Computed values

| crystal | space group | method | result |
|---|---|---|---|
| AlInN2 | P-4m2 | DFT-r2SCAN | density 5.514 g/cm³; mean distance to the nearest neighbour 1.975 Å; mean distance from Al to its 4 nearest neighbours 1.920 Å; mean distance from In to its 4 nearest neighbours 2.143 Å |
| Ca3MgCdO5 | Imm2 | DFT-PBEsol | density 4.413 g/cm³; mean distance to the nearest neighbour 2.284 Å; lattice constant a 3.283 Å; lattice constant b 4.686 Å; lattice constant c 16.48 Å; mean distance from Mg to its 6 nearest neighbours 2.252 Å |